DFT results

Compound, Space group, Case, Functional, E_surf [J/m2]
InAlAsSb (11-20), P3m1, slab thickness = 10.8 Å, DFT-HSE06, 0.41